DFT results

Ge on Ga's site with added H near the interface of Si3N4 on the polar faces of GaN, 3.2 Å into the GaN from interface 1, the Ga face, (0001), of GaN against Si3N4 by HSE (remark: one site in one model; the passivant doesn't stay bonded at the defect; not checked against measurements) => passivation reaction energy (negative if exothermic) exchanging atoms with H2 molecules (Fermi level at mid-gap of GaN) 0.70 eV